{"compound": "Tl3Pm2TmSe6 (thallium promethium thulium selenide)", "space_group": "C2/m", "method": "HSE06", "remark": "4f levels left out", "calculated bandgap energy [eV]": 1.66}
{"compound": "NaIrIO6", "space_group": "P312", "method": "HSE06", "calculated bandgap energy [eV]": 1.60}
{"compound": "Ca-Zn compound Ca3Zn4", "space_group": "Cmcm", "method": "r2SCAN", "calculated bandgap energy [eV]": 0.00}
{"compound": "KTlZnF6 (potassium thallium zinc fluoride)", "space_group": "P-31c", "method": "HSE06", "calculated bandgap energy [eV]": 5.14}
{"compound": "Mn-Rh-Pd compound Mn4RhPd3", "space_group": "Pmmm", "method": "r2SCAN", "calculated bandgap energy [eV]": 0.00}
{"compound": "Mg2IrGe2 (magnesium iridium germanide)", "space_group": "P4/mbm", "method": "r2SCAN", "calculated bandgap energy [eV]": 0.00}
{"compound": "C12H20N2O2S", "space_group": "P21", "method": "HSE06", "calculated bandgap energy [eV]": 5.44}
{"compound": "Sc5Si4 (scandium silicide)", "space_group": "Pnma", "method": "r2SCAN", "calculated bandgap energy [eV]": 0.00}